{"compound": "Eu3S4", "space_group": "I-43d", "method": "RPBE", "lattice constant a [Å]": 8.699, "experiment": "a = 8.532 Å (Th3P4 type)"}